Calculations on Al₅Fe₂La (No. 71) with r²SCAN yield an average Bader volume of La of 22.8 Å³, an average Bader volume of Fe of 27.8 Å³ and an average Bader volume of Al of 12.5 Å³.